crystal & symmetry & functional & result \\
\hline
Ti3NiAl2N & Fd-3m & r²SCAN & electric field gradient V_zz at N -0.66 ×10²¹ V/m²; quadrupole asymmetry parameter for nitrogen 0.00; magnitude of the N quadrupole coupling constant 0.326 MHz; N NQR frequency ν_NQR (highest line) 0.244 MHz \\
La4GaGe2 & I-42d & r²SCAN & electric field gradient V_zz at La -8.90 ×10²¹ V/m²; quadrupole asymmetry parameter for lanthanum 0.10; magnitude of the La quadrupole coupling constant 44.3 MHz; La NQR frequency ν_NQR (highest line) 9.49 MHz; electric field gradient V_zz at Ga -0.74 ×10²¹ V/m²; quadrupole asymmetry parameter for gallium 0.00 \\
SbI3Cl8 & P-1 & r2SCAN+rVV10 & electric field gradient V_zz at Sb 10.3 ×10²¹ V/m²; quadrupole asymmetry parameter for antimony 0.42; magnitude of the Sb quadrupole coupling constant 135 MHz; Sb NQR frequency ν_NQR (highest line) 39.2 MHz \\
PaOCl & C2/m & r2SCAN+rVV10 & electric field gradient V_zz at O 1.74 ×10²¹ V/m²; quadrupole asymmetry parameter for oxygen 0.04; magnitude of the O quadrupole coupling constant 1.08 MHz; O NQR frequency ν_NQR (highest line) 0.323 MHz; electric field gradient V_zz at Cl 0.41 ×10²¹ V/m²; quadrupole asymmetry parameter for chlorine 0.49 \\
CaLa2Rh4Sb3 & P-4m2 & r²SCAN & electric field gradient V_zz at Ca 3.48 ×10²¹ V/m²; quadrupole asymmetry parameter for calcium 0.00; magnitude of the Ca quadrupole coupling constant 3.43 MHz; Ca NQR frequency ν_NQR (highest line) 0.736 MHz; electric field gradient V_zz at La 6.01 ×10²¹ V/m²; quadrupole asymmetry parameter for lanthanum 0.60 \\
Y3Rh2Ag & P4/mmm & r²SCAN & electric field gradient V_zz at Rh -0.10 ×10²¹ V/m²; quadrupole asymmetry parameter for rhodium 0.00; electric field gradient V_zz at Ag 1.47 ×10²¹ V/m²; quadrupole asymmetry parameter for silver 0.00 \\
Mg2Rh3As & R-3m & r²SCAN & electric field gradient V_zz at As -11.7 ×10²¹ V/m²; quadrupole asymmetry parameter for arsenic 0.00; magnitude of the As quadrupole coupling constant 87.9 MHz; As NQR frequency ν_NQR (highest line) 44.0 MHz \\
Y4TiSi2O9F6 & Cmcm & r²SCAN & electric field gradient V_zz at Ti -3.87 ×10²¹ V/m²; quadrupole asymmetry parameter for titanium 0.14; magnitude of the Ti quadrupole coupling constant 23.1 MHz; Ti NQR frequency ν_NQR (highest line) 4.95 MHz; electric field gradient V_zz at Si -1.84 ×10²¹ V/m²; quadrupole asymmetry parameter for silicon 0.34 \\
CaAcRhZn & Amm2 & r²SCAN & electric field gradient V_zz at Ca -0.38 ×10²¹ V/m²; quadrupole asymmetry parameter for calcium 0.13; magnitude of the Ca quadrupole coupling constant 0.379 MHz; Ca NQR frequency ν_NQR (highest line) 0.081 MHz; electric field gradient V_zz at Ac 10.4 ×10²¹ V/m²; quadrupole asymmetry parameter for actinium 0.65 \\
LaUCd2Sb2O2 & P4mm & r²SCAN & electric field gradient V_zz at La 12.0 ×10²¹ V/m²; quadrupole asymmetry parameter for lanthanum 0.00; magnitude of the La quadrupole coupling constant 59.9 MHz; La NQR frequency ν_NQR (highest line) 12.8 MHz; electric field gradient V_zz at Cd -2.12 ×10²¹ V/m²; quadrupole asymmetry parameter for cadmium 0.68 \\
Cu3S2 & P-421m & r²SCAN & electric field gradient V_zz at S -3.40 ×10²¹ V/m²; quadrupole asymmetry parameter for sulfur 0.59; magnitude of the S quadrupole coupling constant 5.70 MHz; S NQR frequency ν_NQR (highest line) 3.01 MHz \\
RbAuSe2S & C2/c & r2SCAN+rVV10 & electric field gradient V_zz at S -25.3 ×10²¹ V/m²; quadrupole asymmetry parameter for sulfur 0.46; magnitude of the S quadrupole coupling constant 42.5 MHz; S NQR frequency ν_NQR (highest line) 22.0 MHz \\
AgAsSe & Pnma & r2SCAN+rVV10 & electric field gradient V_zz at Ag 3.41 ×10²¹ V/m²; quadrupole asymmetry parameter for silver 0.88; electric field gradient V_zz at As -15.1 ×10²¹ V/m²; quadrupole asymmetry parameter for arsenic 0.22; magnitude of the As quadrupole coupling constant 113 MHz; As NQR frequency ν_NQR (highest line) 57.2 MHz \\
RaMnI4 & I41/amd & r2SCAN+U+rVV10 & electric field gradient V_zz at Ra -1.79 ×10²¹ V/m²; quadrupole asymmetry parameter for radium 0.00; electric field gradient V_zz at Mn -1.28 ×10²¹ V/m²; quadrupole asymmetry parameter for manganese 0.00; magnitude of the Mn quadrupole coupling constant 10.2 MHz; Mn NQR frequency ν_NQR (highest line) 3.07 MHz \\
Ba3Ag4As4 & Immm & r2SCAN+rVV10 & electric field gradient V_zz at Ag 2.20 ×10²¹ V/m²; quadrupole asymmetry parameter for silver 0.66 \\
CsBiCdTe3 & Cmcm & r2SCAN+rVV10 & electric field gradient V_zz at Cs 3.17 ×10²¹ V/m²; quadrupole asymmetry parameter for cesium 0.28; magnitude of the Cs quadrupole coupling constant 0.263 MHz; Cs NQR frequency ν_NQR (highest line) 0.056 MHz; electric field gradient V_zz at Bi 17.0 ×10²¹ V/m²; quadrupole asymmetry parameter for bismuth 0.12 \\
ZrTiSi2 & Pmn21 & r²SCAN & electric field gradient V_zz at Zr -2.60 ×10²¹ V/m²; quadrupole asymmetry parameter for zirconium 0.65; magnitude of the Zr quadrupole coupling constant 11.1 MHz; Zr NQR frequency ν_NQR (highest line) 3.11 MHz; electric field gradient V_zz at Ti -1.24 ×10²¹ V/m²; quadrupole asymmetry parameter for titanium 0.16 \\
Y3Ag4Ga2 & C2/m & r²SCAN & electric field gradient V_zz at Ga 9.97 ×10²¹ V/m²; quadrupole asymmetry parameter for gallium 0.10; magnitude of the Ga quadrupole coupling constant 41.2 MHz; Ga NQR frequency ν_NQR (highest line) 20.6 MHz \\
SnW(PO4)2 & C2/m & r2SCAN+U & electric field gradient V_zz at Sn -8.46 ×10²¹ V/m²; quadrupole asymmetry parameter for tin 0.70; electric field gradient V_zz at W 32.2 ×10²¹ V/m²; quadrupole asymmetry parameter for tungsten 0.55; electric field gradient V_zz at P -3.07 ×10²¹ V/m²; quadrupole asymmetry parameter for phosphorus 0.24 \\
Rb2LiSbCl6 & Fm-3m & r2SCAN+rVV10 & electric field gradient V_zz at Rb 0.00 ×10²¹ V/m²; electric field gradient V_zz at Li 0.00 ×10²¹ V/m²; electric field gradient V_zz at Sb 0.00 ×10²¹ V/m²; electric field gradient V_zz at Cl 10.4 ×10²¹ V/m²; quadrupole asymmetry parameter for chlorine 0.00; magnitude of the Cl quadrupole coupling constant 20.6 MHz \\
Ag2Au3Al & Cmmm & r²SCAN & electric field gradient V_zz at Al 0.23 ×10²¹ V/m²; quadrupole asymmetry parameter for aluminum 0.97; magnitude of the Al quadrupole coupling constant 0.816 MHz; Al NQR frequency ν_NQR (highest line) 0.217 MHz \\
Fe2NiGe2 & Pmma & r²SCAN & electric field gradient V_zz at Ni -1.87 ×10²¹ V/m²; quadrupole asymmetry parameter for nickel 0.02; magnitude of the Ni quadrupole coupling constant 7.32 MHz; Ni NQR frequency ν_NQR (highest line) 3.66 MHz \\
Sr4CuRu3O12 & I4/mmm & r2SCAN+U & electric field gradient V_zz at Sr -1.87 ×10²¹ V/m²; quadrupole asymmetry parameter for strontium 0.60; magnitude of the Sr quadrupole coupling constant 13.8 MHz; Sr NQR frequency ν_NQR (highest line) 2.23 MHz; electric field gradient V_zz at Cu 27.3 ×10²¹ V/m²; quadrupole asymmetry parameter for copper 0.00 \\
MgAl2Se2S2 & R-3m & r2SCAN+rVV10 & electric field gradient V_zz at Mg 0.073 ×10²¹ V/m²; quadrupole asymmetry parameter for magnesium 0.00; magnitude of the Mg quadrupole coupling constant 0.350 MHz; Mg NQR frequency ν_NQR (highest line) 0.105 MHz; electric field gradient V_zz at Al -2.83 ×10²¹ V/m²; quadrupole asymmetry parameter for aluminum 0.00 \\